Q: What does r2SCAN+U+rVV10 give for KCaCo2Cl8 in P-1?
A: The magnetic moment at the Co site is 2.68 μB.

Task: estimate the r2SCAN+rVV10 result for tetragonal CmPoBr in P4/nmm.
Answer: μ_Cm 6.86 μB and magnetic moment at the Po site -0.06 μB

Q: What does r2SCAN give for Ag2Co2US6 in C2/m?
A: The magnetic moment at the Co site is 0.47 μB and the magnetic moment at the U site is 1.46 μB.

Task: estimate the r2SCAN+U result for tetragonal CrCuO6Sb in P42nm.
Answer: magnetic moment at the Cu site 1.03 μB and magnetic moment at the Cr site -1.69 μB

Task: estimate the r2SCAN+rVV10 result for rhombohedral Br6In2NpRb in R3.
Answer: magnetic moment at the Np site 3.75 μB

Task: estimate the r2SCAN+U result for tetragonal CoFeMnO4 in P4122.
Answer: magnetic moment at the Co site -2.46 μB, magnetic moment at the Mn site 3.37 μB and magnetic moment at the Fe site 3.97 μB

Q: What does r2SCAN+U give for trigonal Br6CsNpRb in P-31c?
A: The magnetic moment at the Np site is 2.99 μB.

Q: What does r2SCAN give for Mn6Co5Zn in Cmmm?
A: The magnetic moment at the Zn site is -0.08 μB.

Q: What does r2SCAN+U+rVV10 give for monoclinic AgCuF5 in C2/m?
A: The magnetic moment at the Ag site is -0.47 μB.

Task: estimate the r2SCAN+U result for rhombohedral Co3Na4NiO8 in R-3m.
Answer: magnetic moment at the Ni site 1.24 μB

Q: What does r2SCAN+rVV10 give for monoclinic C8H16MnN8O6 in P21/c?
A: The magnetic moment at the Mn site is 4.24 μB.

Q: What does r2SCAN give for NiPS in Pmn21?
A: The magnetic moment at the Ni site is 0.46 μB and the magnetic moment at the S site is 0.06 μB.

Task: estimate the r2SCAN+U result for monoclinic Ca2CrO6Ti in P21/c.
Answer: magnetic moment at the Cr site 1.68 μB

Task: estimate the r2SCAN+rVV10 result for C16H18Br2N2NiO2S4 in P-1.
Answer: magnetic moment at the N site 0.04 μB and magnetic moment at the Ni site 1.45 μB

Task: estimate the r2SCAN result for orthorhombic Fe5Ga7La in Imm2.
Answer: magnetic moment at the La site -0.09 μB

Task: estimate the r2SCAN+rVV10 result for monoclinic Cl8InNp2 in C2/m.
Answer: magnetic moment at the Np site 3.35 μB